First-principles data

At the r2SCAN-D4//ωB97X-D3(BJ) level, the gas-phase dissociative electron attachment e⁻ + GeMe(CF3) → Ge(CF3)⁻ + CH3 (remark: not checked against measurements) shows a thermochemical threshold energy at 0 K of 0.73 eV.
According to scalar-relativistic r2SCAN, a neutral Zn atom interacting with a neutral Xe atom in vacuum (lowest-energy spin-unrestricted solution found) has a net number of unpaired spins (2.4 Å apart) of 0.00, a net number of unpaired spins (2.6 Å apart) of 0.00, a net number of unpaired spins (2.8 Å apart) of 0.00, a net number of unpaired spins (3 Å apart) of 0.00, a net number of unpaired spins (3.25 Å apart) of 0.00 and a net number of unpaired spins (3.5 Å apart) of 0.00.